Computed values

compound  space group  method  result
monoclinic AuBa₅I₅  C2/m  r²SCAN+rVV10  single-axis rms displacement u_rms (Ba, 0 K) 0.046 angstrom; single-axis rms displacement u_rms (Au, 0 K) 0.042 angstrom; single-axis rms displacement u_rms (I, 0 K) 0.054 angstrom
monoclinic Al₂GaScS₆  C2/c  r²SCAN  single-axis rms displacement u_rms (Sc, 0 K) 0.049 angstrom; single-axis rms displacement u_rms (Ga, 0 K) 0.053 angstrom; single-axis rms displacement u_rms (Al, 0 K) 0.052 angstrom; single-axis rms displacement u_rms (S, 0 K) 0.054 angstrom
rhombohedral AlInF₆  R3̄  r²SCAN  single-axis rms displacement u_rms (In, 0 K) 0.035 angstrom; single-axis rms displacement u_rms (Al, 0 K) 0.044 angstrom; single-axis rms displacement u_rms (F, 0 K) 0.062 angstrom
Pr2Cu2O5  Pbam  r²SCAN  single-axis rms displacement u_rms (Pr, 0 K) 0.034 angstrom; single-axis rms displacement u_rms (Cu, 0 K) 0.038 angstrom; single-axis rms displacement u_rms (O, 0 K) 0.059 angstrom
Ba2Ag2HfSe5  C2/m  r²SCAN+rVV10  single-axis rms displacement u_rms (Ag, 0 K) 0.054 angstrom; single-axis rms displacement u_rms (Ba, 0 K) 0.040 angstrom; single-axis rms displacement u_rms (Hf, 0 K) 0.036 angstrom; single-axis rms displacement u_rms (Se, 0 K) 0.044 angstrom
orthorhombic CoRb₃O₂  Pnma  r²SCAN  single-axis rms displacement u_rms (Rb, 0 K) 0.057 angstrom; single-axis rms displacement u_rms (Co, 0 K) 0.050 angstrom; single-axis rms displacement u_rms (O, 0 K) 0.075 angstrom
hexagonal Sr₄OBr₆  P6₃mc  r²SCAN+rVV10  single-axis rms displacement u_rms (Sr, 0 K) 0.046 angstrom; single-axis rms displacement u_rms (O, 0 K) 0.060 angstrom; single-axis rms displacement u_rms (Br, 0 K) 0.051 angstrom
skutterudite iridium triphosphide  -  r²SCAN  single-axis rms displacement u_rms (Ir, 0 K) 0.024 angstrom; single-axis rms displacement u_rms (P, 0 K) 0.041 angstrom
rock-salt lithium bromide  Fm3̄m  r²SCAN  single-axis rms displacement u_rms (Li, 0 K) 0.112 angstrom; single-axis rms displacement u_rms (Br, 0 K) 0.051 angstrom
tetragonal TiSc₄N₄  I4/m  r²SCAN  single-axis rms displacement u_rms (Sc, 0 K) 0.038 angstrom; single-axis rms displacement u_rms (Ti, 0 K) 0.040 angstrom; single-axis rms displacement u_rms (N, 0 K) 0.052 angstrom
hexagonal CoK₆S₄  P6₃mc  r²SCAN+rVV10  single-axis rms displacement u_rms (K, 0 K) 0.064 angstrom; single-axis rms displacement u_rms (Co, 0 K) 0.048 angstrom; single-axis rms displacement u_rms (S, 0 K) 0.059 angstrom
hexagonal molybdenum dinitride (MoN₂)  P6₃/mmc  r²SCAN  single-axis rms displacement u_rms (Mo, 0 K) 0.026 angstrom; single-axis rms displacement u_rms (N, 0 K) 0.045 angstrom
monoclinic lithium indium diphosphate (LiInP₂O₇)  P2₁  r²SCAN  single-axis rms displacement u_rms (Li, 0 K) 0.088 angstrom; single-axis rms displacement u_rms (In, 0 K) 0.034 angstrom; single-axis rms displacement u_rms (P, 0 K) 0.041 angstrom; single-axis rms displacement u_rms (O, 0 K) 0.060 angstrom
Li2ZnW2O8  P-1  r²SCAN  single-axis rms displacement u_rms (Li, 0 K) 0.086 angstrom; single-axis rms displacement u_rms (Zn, 0 K) 0.045 angstrom; single-axis rms displacement u_rms (W, 0 K) 0.028 angstrom; single-axis rms displacement u_rms (O, 0 K) 0.055 angstrom
tetragonal Zn₂La₂SbAsO₂  P4mm  r²SCAN  single-axis rms displacement u_rms (La, 0 K) 0.035 angstrom; single-axis rms displacement u_rms (Zn, 0 K) 0.050 angstrom; single-axis rms displacement u_rms (Sb, 0 K) 0.040 angstrom; single-axis rms displacement u_rms (As, 0 K) 0.045 angstrom; single-axis rms displacement u_rms (O, 0 K) 0.058 angstrom
L12 Fe₃Ge  -  r²SCAN  single-axis rms displacement u_rms (Fe, 0 K) 0.041 angstrom; single-axis rms displacement u_rms (Ge, 0 K) 0.038 angstrom